Calculated properties

| formula | space group | theory | result |
|---|---|---|---|
| InO4W | Cmmm | HSE06 | calculated minimum vertical gap between the valence and conduction bands 2.12 eV; calculated density 8.35 g/cm3; signed distance to the hull of all other phases (positive above) 66 meV/atom |
| MnGa2F6 | Pnma | HSE06 | calculated minimum vertical gap between the valence and conduction bands 5.18 eV; calculated band gap including spin-orbit coupling 5.18 eV |
| La6O12W | R-3 | HSE06 | calculated minimum vertical gap between the valence and conduction bands 4.63 eV |
| Ag2AlGaS4 | I-4 | r2SCANh | calculated minimum vertical gap between the valence and conduction bands 2.73 eV; calculated density 4.29 g/cm3; signed distance to the hull of all other phases (positive above) 1 meV/atom |